1. NbOCl3 (space group P-421m), +2.4% uniaxial strain along [100]: PET-OMat-S+D3(BJ) (machine-learned potential) strain energy 0.436 meV atom⁻¹, uniaxial stress σ (positive in tension) 0.234 GPa